Computed values

With r2SCAN ΔSCF on r2SCAN+rVV10 geometries, we obtain for a C atom (bonded to H and 2 C; one of 3 alike) of gaseous tris(acetylacetonato)gallium (Ga(acac)3) (free gas-phase molecule) (remark: its lab check passed, but lacked some of these elements) a core-level C 1s binding energy (from the vacuum level, calibrated to one measured line) of 289.37 eV, a core-level C 1s binding-energy shift (relative to C bonded to 4 H in gaseous CH4) of -1.47 eV, an initial-state part of the C 1s shift (relative to C bonded to 4 H in gaseous CH4) of 0.03 eV and a final-state (screening) part of the C 1s shift (relative to C bonded to 4 H in gaseous CH4) of -1.50 eV. Calculations on a Ta-on-Al substitution (Ta<sub>Al</sub>) in zinc-blende aluminum arsenide (F-43m) (neutral defect with 2 unpaired electrons, concentration 1 × 10²⁰ cm⁻³) with HSE06 (partly with r2SCAN force constants) + T-matrix and Boltzmann transport (remark: the same calculation in r2SCAN missed its lab check; leaves out scattering by the defect's spin or reorientation) yield a mean phonon-defect scattering rate from the force-constant change alone (0.5 THz) of 0.014 ns⁻¹, a mean phonon-defect scattering rate from the force-constant change alone (1 THz) of 0.26 ns⁻¹, a mean phonon-defect scattering rate from the force-constant change alone (1.5 THz) of 1.6 ns⁻¹, a mean phonon-defect scattering rate from the force-constant change alone (2 THz) of 8.5 ns⁻¹, a mean phonon-defect scattering rate from the force-constant change alone (3 THz) of 51 ns⁻¹ and a mean phonon-defect scattering rate from the force-constant change alone (4 THz) of 28 ns⁻¹. With HSE06 on r2SCAN geometries, we obtain for a Zn atom (neighbours O at 1.85, 1.90 and 1.93 Å; nearest metal Ga at 3.01 Å; 2.41 Å from the defect) at an O vacancy holding one H (charge 0; as H on metal; the missing O was bonded to 2 In and 1 Zn; nearest metals In at 1.9 Å, In at 2.3 Å, Zn at 2.4 Å, In at 3.2 Å and Zn at 3.3 Å) in amorphous InGaZnO<sub>4</sub> with a low mass density of 5.53 g cm⁻³ (remark: a learned potential made the glass; this form is never the stable one in HSE06) a net s spin on the atom (in its PAW sphere) of 0.001 electrons, a net p spin on the atom (in its PAW sphere) of 0.004 electrons and a net d spin on the atom (in its PAW sphere) of 0.003 electrons. Calculations on a Ga atom (neighbours O at 1.82, 1.90 and 1.93 Å; H at 2.03 Å; nearest metal Ga at 2.87 Å; 1.67 Å from the defect) at an O vacancy holding one H (charge 0; as H on metal; the missing O was bonded to 3 Ga; nearest metals Ga at 1.3 Å, Ga at 1.7 Å, Ga at 2.8 Å, Ga at 3.3 Å and Ga at 3.5 Å) in amorphous ternary oxide containing gallium and zinc in a mole ratio of 5 to 1 with HSE06 on r2SCAN geometries (remark: a learned potential made the glass; this form is never the stable one in HSE06) yield a net s spin on the atom (in its PAW sphere) of 0.032 electrons, a net p spin on the atom (in its PAW sphere) of 0.044 electrons and a net d spin on the atom (in its PAW sphere) of 0.012 electrons. With scalar-relativistic r2SCAN, we obtain for an isolated pair of neutral I and Lu atoms (lowest electronic state found, spin-unrestricted) a net number of unpaired spins (1 Å apart) of 2, a net number of unpaired spins (1.1 Å apart) of 2, a net number of unpaired spins (1.5 Å apart) of 2, a net number of unpaired spins (1.6 Å apart) of 2, a net number of unpaired spins (1.8 Å apart) of 0.00 and a net number of unpaired spins (2 Å apart) of 0.00. Calculations on gallium(III) oxide (C2/m) (β-gallia type, b < c < a setting, β = 104°, biaxially strained with ε<sub>xx</sub> = ε<sub>yy</sub> ≥ 0 and σ<sub>zz</sub> = 0, z normal to (001)) with DFT-r2SCAN yield a mean in-plane true stress (at 0.8% biaxial strain) of 2.76 GPa, a mean in-plane true stress (at 2% biaxial strain) of 7.02 GPa and a mean in-plane true stress (at 4% biaxial strain) of 13.5 GPa. With DFT-PBEsol, we obtain for the Mo adatom on pseudomorphic 2 ML Rh/Ru(0001) (remark: the same calculation in r2SCAN+rVV10 missed its lab check on metal adatoms; the added element's arrangement is assumed) an adsorption energy from the free atom (negative if bound) of -6.161 eV. With PBEsol on HSE06 geometries, we obtain for a Zn-on-Si substitution (Zn<sub>Si</sub>) in sinoite (disilicon dinitride oxide) (charge -1, spin 1/2, about C1 symmetry, nucleus: O with 2 Si at 1.62 to 1.63 Å, 2.66 Å from the atom with the most spin) an isotropic ¹⁷O hyperfine coupling a of -7.18 MHz, an axial ¹⁷O hyperfine coupling b (A∥ = a + 2b) of -3.88 MHz, a quadrupole coupling eQVzz/h of ¹⁷O of -4.75 MHz and a net spin on the atom (in its Voronoi cell) of 0.022 electrons. Calculations on a Sb-on-Al substitution (Sb<sub>Al</sub>) in α-aluminum oxide (R-3c) with r2SCAN with HSE06 band edges (remark: the host's gap may be too narrow) yield a transition level above valence band (+2/0) of 4.23 eV and a transition level below conduction band (+2/0) of 3.88 eV. With DFT-r2SCAN, we obtain for an O interstitial next to a Hf-on-In substitution (O<sub>i</sub>–Hf<sub>In</sub>) in bixbyite indium(III) oxide (Ia-3) (defect charge +1, In site with CN = 6, host d(In–O) = 2.13–2.23 Å) (remark: such values missed their lab check, which had only other elements) an initial-state In 3d binding-energy shift from the perfect crystal (one atom 3.0 Å from the defect's centre) of 0.53 eV, an initial-state In 3d binding-energy shift from the perfect crystal (one atom 3.2 Å from the defect's centre) of 0.24 eV, an initial-state In 3d binding-energy shift from the perfect crystal (one atom 3.4 Å from the defect's centre) of 0.39 eV, an initial-state In 3d binding-energy shift from the perfect crystal (one atom 3.6 Å from the defect's centre) of 0.42 eV and an initial-state In 3d binding-energy shift from the perfect crystal (one atom 3.9 Å from the defect's centre) of 0.42 eV. Calculations on an In atom (neighbours O at 2.02, 2.05, 2.14, 2.25, 2.43 and 2.46 Å; nearest metal Ga at 3.09 Å; 3.33 Å from the defect) at interstitial H (charge 0; as H on metal; nearest metals Zn at 1.7 Å, Zn at 1.9 Å, Zn at 2.7 Å, In at 3.0 Å and Zn at 3.1 Å) in amorphous InGaZnO_x (In/Ga/Zn molar ratio 3/1/2) with LAK on r2SCAN geometries (remark: a learned potential made the glass; the structure isn't a minimum in HSE06; this form is never the stable one in HSE06) yield a net s spin on the atom (in its PAW sphere) of -0.001 electrons, a net p spin on the atom (in its PAW sphere) of -0.001 electrons and a net d spin on the atom (in its PAW sphere) of 0.000 electrons. With B3LYP-D4/C-PCM, we obtain for the first transition state in the aqueous cleavage of the Si-O bond of Si(OH)F2-OSiH3 (a cluster model of SiO2) by water (helped by NH3) (3 further explicit waters, etchant at 1 mol/L, associative path; at this point: Si-O forms and H transfer) a Si-O distance (bond to the leaving group) of 1.618 Å, a magnitude of the imaginary frequency of 159 cm-1, a Si-O distance (forming bond) of 2.289 Å and an angle between the forming bond and the bond to the leaving group of 83 degrees. Calculations on the band of the rock of CH3 bonded to Si (the highest in wavenumber of 3 such; 3 modes per cell) at the reacting site after the step N-H* + SiMe3(NMe2) → N-SiMe3* + HNMe2 on NH<sub>2</sub>-functionalized (101) face of α-cristobalite SiO<sub>2</sub> (4.9 groups/nm²) (cell covering 1.6 square nanometres) with r2SCAN+rVV10 (remark: such values missed their lab check in r2SCAN+rVV10; one of several forms of this termination; the product may have lower forms) yield a harmonic wavenumber (intensity-weighted mean) of 865 cm-1 and a harmonic wavenumber with D in place of H of 758 cm-1. With DFT-PBEsol, we obtain for S at the coincidence interface of Cu(111) with Ti-terminated TiN(111) (one solute atom per 0.66 nm², matched at 4:3 surface cells, rotated by 30°, TiN strained by -2.4% and -2.4%) (remark: the same calculation in r2SCAN missed its lab check; an idealized interface, with no sites tried inside the TiN; the conductor would break within itself first) a Rice-Wang change in the work of separation per solute atom (negative if embrittling) (solute on the TiN fracture surface) of -2.99 eV. Calculations on the reaction HfCl4 → HfCl3* + Cl* at a full inhibitor layer of (dimethylamino)trimethylsilane (bound by SiMe3(NMe2) → SiC5H14N* + ½ H2; 2.0 per nm²) on pristine W(110) (cell footprint 1.48 nm²) with r2SCAN+rVV10 (remark: not checked against measurements; the inhibitors move aside, over an unknown barrier) yield a reaction energy (from the separated reactants to the adsorbed products) of -1.70 eV. With DFT-PBEsol, we obtain for wurtzite GaN with B on 4.17% of the cation sites ((0001) film at -2% biaxial strain, one quasi-random Ga46B2N48 cell, uniform polarization reversal through the layered hexagonal structure) (remark: the same calculation in r2SCAN+rVV10 missed its lab check; real films switch at far lower fields) an intrinsic coercive field from the path's steepest slope (forward) of 47.9 MV/cm and an intrinsic coercive field from the path's steepest slope (backward) of 47.7 MV/cm.